Simulation summary

According to rev-vdW-DF2, aluminum adatom on the (110) surface of molybdenum has a nearest-neighbour Al_ads–Mo_surf distance of 2.56 Å.